crystal  symmetry  method  remark  formation energy [eV/atom]  lab value
Ti<sub>2</sub>WN<sub>3</sub>  Immm  SevenNet-l3i5 (machine-learned potential)  -  -1.1  -
GaAl<sub>2</sub>Sb<sub>3</sub>  Cm  DFT (LDA)  doubtful: it includes the strain energy of another functional's geometry  -0.1  -
BeZn3Hg3S7  R3m  DFT (LDA)  -  -0.6  -
Sr<sub>2</sub>PtSeO<sub>6</sub>  I4/m  DFT-PBE  -  -1.5  -
Pd2NCl  P42  DFT-PBE  -  0.3  -
CoBC  P-6m2  MACE-MPA-0 (machine-learned potential)  -  0.3  -
In<sub>2</sub>PN  R3m  PET-OMat-S (machine-learned potential)  -  0.1  -
BaSrHf2O6  Fm-3m  DFT-PBE  -  -3.3  -
Rb<sub>3</sub>K<sub>3</sub>Ag<sub>2</sub>O<sub>2</sub>  Pmmm  PBE+D4  -  -0.5  -
GeSi<sub>2</sub>N<sub>4</sub>  P2<sub>1</sub>/m  DFT-PBE  doubtful: it includes the strain energy of another functional's geometry  -0.7  -
CaIn<sub>2</sub>AsP  P6<sub>3</sub>mc  PBE+D4  -  -0.6  -
Ge<sub>2</sub>SbInO<sub>5</sub>  P3m1  LAK  doubtful: it includes the strain energy of another functional's geometry  -1.0  -
21R-SiC  R3m  WC  doubtful: it includes the strain energy of another functional's geometry  -0.3  SiC (cubic, beta, F-43m): formation enthalpy = -65.3 kJ/mol (298.15 K)
InAg<sub>3</sub>O<sub>2</sub>  Cmme  DFT-PBEsol  -  -0.2  -
ZrWO<sub>5</sub>  I4mm  DFT-PBE  doubtful: it includes the strain energy of another functional's geometry  -2.6  -
Sn<sub>2</sub>S<sub>3</sub>Se  P2/m  PET-OMAD-S+D3(BJ) (machine-learned potential)  -  -0.5  -
Cs2PtCl3F3  Fmm2  r2SCAN+D3(BJ)+SOC  doubtful: it includes the strain energy of another functional's geometry  -2.0  -
MgZnHfSiO<sub>6</sub>  R3  DFT-PBE  -  -2.6  -
GaP  R-3m  DFT-PBE  -  -0.3  GaP (zincblende, F-43m): formation enthalpy = -100.4 kJ/mol (298.15 K)
MgZnO2  P3m1  DFT-r2SCAN  doubtful: it includes the strain energy of another functional's geometry  -2.3  -
Cs<sub>2</sub>SnF<sub>6</sub>  Fm-3m  DFT-PBEsol  -  -2.8  -
NaLaTi<sub>2</sub>S<sub>6</sub>  Amm2  rSCAN  -  -1.6  -
Fe<sub>6</sub>ZnGa  P2/m  MACE-MPA-0 (machine-learned potential)  -  0.0  -
YSc<sub>4</sub>AlN<sub>6</sub>  Cm  PET-OMat-S (machine-learned potential)  -  -1.7  -